{"formula": "wurtzite-stannite Cu₂HgGeS₄", "xc": "r2SCAN meta-GGA", "calculated smallest direct gap [eV]": 0.367, "observed": "band gap = 1.6 eV (high-temperature orthorhombic)"}
{"formula": "mercurous iodide (HgI)", "sg": "I4/mmm, tetragonal", "xc": "r2SCAN+D3(BJ)", "calculated smallest direct gap [eV]": 2.168}
{"formula": "MnFeSi4", "sg": "P4/mmm", "xc": "DFT (PBEsol)", "energy of formation [eV per atom]": -0.47}
{"formula": "MoPt₂Al₄", "sg": "R-3m, rhombohedral", "xc": "PBEsol+DMFT", "largest lasting moment of a d shell in the paramagnet [μB]": 0.456, "largest instantaneous moment of a d shell [μB]": 1.798, "mass enhancement of the quasiparticles": 1.213}
{"formula": "ordered Ga₀.₇₅Al₀.₂₅N", "sg": "P3m1, trigonal", "case": "uniaxial strain ε = +1.6% along [0001]", "xc": "GLLB-SC", "hole mass (harmonic mean over directions) [m_e]": 0.670}
{"formula": "Ca5Cd2", "sg": "C2/c", "xc": "DFT (PBEsol)", "density of states within about 0.4 eV of the Fermi level [states/eV per atom]": 0.965}
{"formula": "Mn4NiC2As", "sg": "P-6m2", "case": "-0.8% biaxial strain in the (11-20) plane", "xc": "HISS", "net moment [μB per atom]": 1.51}
{"formula": "Sn₃Te₄", "sg": "R-3m, rhombohedral", "case": "(0001) plane strained biaxially by -0.75%", "xc": "rVV10", "density of states within about 0.2 eV of the Fermi level [states/eV per atom]": 0.339, "energy relative to the unstrained cell [meV/atom]": 0.742, "mean in-plane stress, positive in tension [GPa]": -0.481}
{"formula": "AuAg₂In₂", "sg": "I4mm, tetragonal", "xc": "DFT (PBEsol)", "remark": "doubtful: the k-mesh, or the interpolation on it, may be too coarse", "density of states within about 0.2 eV of the Fermi level [states/eV per atom]": 0.263}
{"formula": "CH₃Br", "sg": "P2₁/c, monoclinic", "xc": "DFT-LDA", "mean electron mass [electron masses]": 1.15}
{"formula": "LiAgIn₂Se₄", "sg": "I-4, tetragonal", "case": "(100) plane strained biaxially by +2%", "xc": "PBE0", "calculated band gap [eV]": 2.32}
{"formula": "ordered In₀.₅Sc₀.₅N", "sg": "P3m1, trigonal", "xc": "DFT (PBEsol)", "remark": "doubtful", "static permittivity": 38.0}
{"formula": "BaTiAs₂O₈", "sg": "P-3, trigonal", "case": "under biaxial strain of +4.5% in the (0001) plane, other dimensions fixed", "xc": "ωB97X", "calculated band gap [eV]": 9.46}
{"formula": "rubidium lithium molybdate (RbLiMoO₄)", "sg": "P31c, trigonal", "case": "(0001) plane strained biaxially by +0.5%", "xc": "DFT (PBEsol)", "remark": "doubtful", "hole mass (harmonic mean over directions) [m_e]": 3.691}
{"formula": "α-titanium", "sg": "P6₃/mmc, hexagonal", "xc": "r2SCAN meta-GGA", "density [g/cm³]": 4.592, "mean distance to the nearest neighbour [Å]": 2.871, "lattice constant a [Å]": 2.937, "lattice constant c [Å]": 4.635, "mean distance from the Ti site to its 12 nearest neighbours [Å]": 2.904, "observed": "density = 4.51 g/cm³ (hex), a = 2.95, c = 4.683 Å (α, hcp)"}
{"formula": "Y₂Ga₂Ge₂N", "sg": "I4/mmm, tetragonal", "case": "P = 7.5 GPa", "xc": "r2SCAN meta-GGA", "volume [Å³ per atom]": 17.4}
{"formula": "ScVIr₆", "sg": "P4/mmm, tetragonal", "xc": "DFT (PBEsol)", "energy of formation [eV per atom]": -0.56}
{"formula": "Cu₂SiSe₃", "sg": "Cc, monoclinic", "xc": "DFT (PBEsol)", "volume [Å³ per atom]": 20.3}
{"formula": "Pb₂TiSnO₆", "sg": "Pmm2, orthorhombic", "xc": "r2SCAN meta-GGA", "hole mass (harmonic mean over directions) [m_e]": 0.605}
{"formula": "La₁₂Sn₃Al", "sg": "P4/mmm, tetragonal", "xc": "HSE12+SOC", "volume [Å³ per atom]": 32.2}
{"formula": "W₄Ni", "sg": "I4/m, tetragonal", "xc": "EAM (force field)", "lowest optical phonon at the zone centre (negative if imaginary) [cm⁻¹]": 124.0}
{"formula": "NbVS₂Se₂", "sg": "P-3m1, trigonal", "case": "alternating spin-up and spin-down (0001) planes", "xc": "r2SCAN+rVV10", "net moment [μB per atom]": 0.00}
{"formula": "bismuth diselenide (BiSe₂)", "sg": "C2/m, monoclinic", "case": "uniaxial [010] strain of -3.6%, laterally clamped", "xc": "GFN1-xTB (tight binding)", "energy relative to the unstrained cell [meV/atom]": 10.62, "uniaxial stress, positive in tension [GPa]": -4.225}
{"formula": "Tl4CdHgSi2Se8", "sg": "P-42m", "xc": "PET-OMat-S (machine-learned potential)", "energy of formation [eV per atom]": -0.45}